First-principles data

r2SCAN on HSE06 geometries run on wurtzite ZnO (P63mc), Cr on Zn's site, charge +1, spin 3/2, about Cs symmetry, nucleus: Zn with 4 O at 1.95 to 1.99 Å, 3.32 Å from the atom with the most spin, mean of 2 alike finished: zinc-67 nuclear quadrupole coupling constant (NQCC) = 8.71 MHz, atomic spin population (Voronoi partitioning) = 0.009 electrons